Calculated properties

We ran r2SCAN+rVV10 on a 4-atom niobium cluster supported on the bare (10-10) surface of wurtzite ZnO (energetically best mounded or standing shape) and found that its minimum intra-cluster Nb-Nb bond length is 2.39 angstrom, its nearest-neighbor distance to a surface O atom is 2.14 angstrom, its net atomic charge summed over the cluster, Bader method is 1.82 e, its net Hirshfeld spin moment of the cluster is 1.2 μ_B and its cluster–support adhesion energy, E_adh (gas-phase cluster fixed in the adsorbed geometry as reference, positive for binding) is 7.29 eV.